{"compound": "wurtzite AlN with 25% Mg and 25% Zr on the cation sublattice", "system": "zero external stress, random alloy modelled by one Al24Mg12Zr12N48 SQS", "method": "DFT (r2SCAN)", "remark": "the same calculation in r2SCAN+rVV10 missed its lab check", "ε∞ (E ⊥ c)": 5.19, "extraordinary component of the high-frequency dielectric tensor, E ∥ c": 5.44}
{"compound": "clean C54-TiSi2(001)", "system": "Si atom (bonded to N and 3 C; one of 2 alike) of intact adsorbed SiMe3(NHSiMe3), surface concentration Γ = 0.64 nm⁻²", "method": "r2SCAN on r2SCAN+rVV10 geometries", "remark": "the thin slab distorts; the surface is metastable, as it has a lower form; a bond of the surface opens", "ground-state QTAIM charge of Si [e]": 2.88}